r2SCAN meta-GGA gives Au3NbTe4 (P-43m) (temperature: 300, carriers: electrons, doping: 19) an AMSET electron mobility along the second-best axis at 300 K of 36 cm²/(V s), a POP share of the total electron scattering rate at 300 K (pure crystal) of 82 %, an intrinsic electron–polar-phonon scattering rate at 300 K of 31.7 per ps, a μ_n from AMSET at 300 K and 10¹⁹ electrons/cm³ of 22 cm²/(V s), an electrical conductivity at an electron concentration of 10¹⁹ cm⁻³ and 300 K (AMSET) of 35 S/cm and an electron DP constant of 1.5 eV.
r2SCAN meta-GGA predicts that trigonal Na2Sb(AsF6)F6 (P-3, No. 147) has an enthalpy of formation of -2.66 eV/atom.
r2SCAN meta-GGA gives monoclinic Cs2SiOTe2 (P21/m, No. 11) a magnetization M of 0.00 Bohr magnetons per atom.
HSE06 hybrid DFT gives orthorhombic CuSiPS (Pmn21, No. 31) a calculated direct gap E_g^dir of 1.13 eV.
GGA-PBEsol predicts that tetragonal CaIr2Ge2 (I4/mmm, No. 139) has a bulk resistivity at room temperature of 15.9 micro-ohm cm.
r2SCAN meta-GGA gives tetragonal PdBeH (P4/mmm, No. 123) an enthalpy of formation of 0.00 eV/atom.
r2SCAN+rVV10 predicts that trigonal Sb2SiS3F4 (P31m, No. 157) has an atomic volume of 19.3 Å³/atom.
r2SCAN meta-GGA predicts that NaCaIBr2 (Cmcm) has a calculated bandgap of 4.08 eV.